An O atom (bonded to 1 Ga and 2 Zn; to 2 Ga and 1 Zn without the defect; 1.70 Å from the defect) at an O vacancy holding one H (charge +1; as H on metal; the missing O was bonded to 2 Ga and 2 Zn; nearest metals Zn at 1.7 Å, Ga at 1.7 Å, Ga at 2.3 Å, Zn at 2.6 Å and Zn at 3.6 Å) in a-InGaZnO₄ was studied in LAK on r2SCAN geometries (remark: such values missed their lab check; a learned potential made the glass), where its ¹⁷O NMR quadrupolar coupling parameter C_Q equals 3.68 MHz.